LiLaPbP2 (space group Pmmm), +1.5% uniaxial strain along [100], other dimensions held / PET-MAD-S 1.6 (machine-learned potential) / energy relative to the unstrained structure 1.699 meV/atom / uniaxial stress σ (positive in tension) 1.606 GPa
cubic Na3PS4, [111] axis strained uniaxially by +3% / optB88-vdW / energy relative to the unstrained structure -0.579 meV/atom / uniaxial stress σ (positive in tension) -0.291 GPa
CuGaO2 (space group R3m), (0001)-plane biaxial strain: +3%, cell clamped out of plane / MACE-MPA-0 (machine-learned potential) / energy relative to the unstrained structure 21.82 meV/atom / direction-averaged in-plane stress σ_ip (positive for tension) 8.694 GPa
SnGe (space group F-43m), +1% uniaxial strain along [111], other dimensions held / GFN1-xTB (tight binding) / energy relative to the unstrained structure 0.899 meV/atom / uniaxial stress σ (positive in tension) 1.004 GPa
SnGeSi10 (space group Cm), +0.75% shear strain between [001] and [010] / GFN1-xTB (tight binding) / energy relative to the unstrained structure 0.167 meV/atom / shearing stress (τ) 0.314 GPa
ordered Mg0.25Zn0.75Te (space group I-42m), [110] axis strained uniaxially by +0.8% / PBEsol / energy relative to the unstrained structure 0.285 meV/atom / uniaxial stress σ (positive in tension) 0.426 GPa
ordered Ta0.5Nb0.5Co2 (space group R-3m), ε_biax = +1.5% in the (0001) plane / PBEsol (remark: doubtful) / energy relative to the unstrained structure 7.988 meV/atom
Mg3CdO4 (space group Pm-3m), +2% biaxial strain in the (001) plane, other dimensions held / BLYP / energy relative to the unstrained structure 7.922 meV/atom / direction-averaged in-plane stress σ_ip (positive for tension) 5.375 GPa